Q: What does DFT-r2SCAN give for Al2Rh in P4/mmm?
A: The density of states within about 0.2 eV of the Fermi level is 0.378 states/eV per atom and the mean Fermi velocity is 7.674 10⁵ m/s.

Q: What does revTPSS give for Hf4NbN5 in I4/mmm?
A: The density of states within about 0.2 eV of the Fermi level is 0.287 states/eV per atom.

Task: estimate the DFT (LDA) result for CdSnSSe in Pmm2.
Answer: density of states within about 0.2 eV of the Fermi level 0.163 states/eV per atom

Q: What does rev-vdW-DF2 give for La8Te in P-62m ((11-20)-plane biaxial strain: +1.5%)?
A: The density of states within about 0.2 eV of the Fermi level is 1.407 states/eV per atom.

Task: estimate the optB86b-vdW result for SrTiNi2Zn in Amm2 (+2% biaxial strain in the (001) plane).
Answer: density of states within about 0.2 eV of the Fermi level 0.942 states/eV per atom

Q: What does DFT-r2SCAN give for L10 PdZn in P4/mmm?
A: The density of states within about 0.2 eV of the Fermi level is 0.201 states/eV per atom and the mean Fermi velocity is 12.12 10⁵ m/s.

Task: estimate the PBE+SOC result for Ni2SSe in P-6m2 (at 1.5 GPa).
Answer: density of states within about 0.2 eV of the Fermi level 0.616 states/eV per atom and mean Fermi velocity 3.782 10⁵ m/s

Task: estimate the DFT-PBE result for GeSiCSn in R3m ([0001] axis strained uniaxially by +2%).
Answer: density of states within about 0.2 eV of the Fermi level 0.060 states/eV per atom, energy relative to the unstrained cell 4.404 meV/atom and uniaxial stress, positive in tension 3.743 GPa

Q: What does DFT-PBEsol give for GaAlAs2 in P-3m1?
A: The density of states within about 0.2 eV of the Fermi level is 0.367 states/eV per atom and the mean Fermi velocity is 7.171 10⁵ m/s.

Q: What does WC give for Ba2HfTe4 in I4/mmm (remark: doubtful)?
A: The density of states within about 0.2 eV of the Fermi level is 0.086 states/eV per atom.

Q: What does DFT-r2SCAN give for TaNbAsP in Pmm2 (remark: doubtful)?
A: The density of states within about 0.2 eV of the Fermi level is 0.094 states/eV per atom.

Q: What does AM05 give for InYAs2N4 in P-4m2?
A: The density of states within about 0.2 eV of the Fermi level is 0.068 states/eV per atom.

Task: estimate the DFT (LDA) result for fluorite-type stannic oxide.
Answer: density of states within about 0.2 eV of the Fermi level 0.050 states/eV per atom

Q: What does rSCAN give for Ti3Al5 in Pmmm?
A: The density of states within about 0.2 eV of the Fermi level is 0.532 states/eV per atom.

Task: estimate the DFT-PBE result for IrNi3Si4 in Pm (-2% biaxial strain in the (100) plane).
Answer: density of states within about 0.2 eV of the Fermi level 0.282 states/eV per atom and mean in-plane stress, positive in tension -5.096 GPa

Q: What does DFT (LDA) give for Pt2GeSi in P4/mmm (on the lattice of Ru2GeSi)?
A: The density of states within about 0.2 eV of the Fermi level is 0.341 states/eV per atom.